Calculated properties

## CdPb4S3Se2(1 0 0) slab (I4mm), 4.2 Å thick film
r2SCAN results
calculated E_g: 2.06 eV

## Nb5Ta2(0001) slab (R-3m), 6.6 Å thick film
vdW-DF3-opt2 results
calculated E_g: 0.00 eV

## anticotunnite Mg2Si(0 0 1) slab, 16.0 Å thick film
r2SCAN results
calculated E_g: 0.00 eV
experiment: bulk Mg2Si (antifluorite, Fm-3m): band gap = 0.77 eV (0 K, indirect)

## AlCoCuIr(1 1 0) slab (F-43m), 8.2 Å thick film
HSE03 results
calculated E_g: 0.00 eV

## CuNi, film, in (001) orientation,, ca. 12 Å thick, outermost copper exchanged for manganese
mBEEF results
calculated E_g: 0.00 eV

## Ba6MoWO12 (R-3)
evGW0@r2SCAN results
calculated E_g: 4.41 eV

## Co2NiTa, film, in (0001) orientation,, thickness t ≈ 12 Å (ordered-cell indices), Ru substitution at the outermost Co sites
r2SCAN results
calculated E_g: 0.00 eV

## Br2FY (Immm), freestanding sheet, 2 monolayers
HSE06+D3 results
calculated E_g: 4.99 eV